At the DD-RSH-CAM level, CaV2O6 (calcium metavanadate) (C2/m) shows a computed VBM–CBM gap of 6.16 eV.
At the PBEsol level, Lu3Ag2Al (P-3m1) (in the Y3Ag2Al lattice) shows a ρ × λ parallel to the c axis of 18.60 10⁻¹⁶ Ω m².
According to TM, Ba3MgC4N8 (R-3m) (remark: doubtful: the cell and its end members may not have kept one structure) has a formation energy referenced to the R-3m phases of MgCN2 and BaCN2 of 73.67 meV atom⁻¹.
At the r2SCAN+D3(BJ)-ATM level, CaRhN (P4/mmm) shows a mean atomic volume of 15.9 Å3/atom.
At the r2SCAN+D3(BJ)-ATM level, BaHfF6 (barium hexafluorohafnate) (R-3m) shows an electron effective mass of 1.00 m₀.
According to MS-B86bl, Na2InBiIBr5 (P1) has a harmonic mean of the directional hole effective masses of 0.581 m₀.
According to HSE03, Nb3Mo (Immm) has a mean atomic volume of 17.2 Å3/atom.
According to PBEsol, MgTiRhAl (F-43m) has a mean atomic volume of 14.9 Å3/atom.
According to DD-RSH-CAM, N2O (nitrous oxide) (Pnma) has a computed Eg^dir of 11.50 eV.
According to PET-OMat-S+D3(BJ) (machine-learned potential), In4Se5S (Cm) has a wavenumber of the lowest-lying optical phonon at the Brillouin zone centre (negative if imaginary) of 11.77 cm^-1.
At the r2SCAN level, Cd2Hg2SeS2Te (Pm) (+2% uniaxial strain along [010], other dimensions held) shows an E_strained − E_unstrained of 2.576 meV atom⁻¹ and a uniaxial stress (tension positive) of 1.417 GPa.
At the r2SCAN level, Sn2SeS3 (R-3m) (under biaxial strain of -1.2% in the (0001) plane) shows a mean atomic volume of 24.1 Å3/atom.
According to r2SCAN+rVV10, MnIr2Ga (P4/mmm) (remark: doubtful) has a Fermi velocity averaged over the Fermi surface of 2.948 10⁵ m/s.
At the PBEsol level, CaO2 (calcium peroxide) (Cmcm) (under biaxial strain of -1.5% in the (001) plane) shows an E_strained − E_unstrained of 3.879 meV atom⁻¹ and an average of the two in-plane principal stresses (tension taken as positive) of -2.689 GPa.
According to SCAN, VNbO4 (Cmm2) has a density of states within about 0.4 eV of the Fermi energy of 0.356 states/eV per atom, a spin polarisation in the vicinity of the Fermi level of 95.80 % and a maximum local spin moment of 1.780 μB.
According to MACE-MPA-0 (machine-learned potential), Nb3Mo4Cu (I4/mmm) has a wavenumber of the lowest-lying optical phonon at the Brillouin zone centre (negative if imaginary) of 109.4 cm^-1.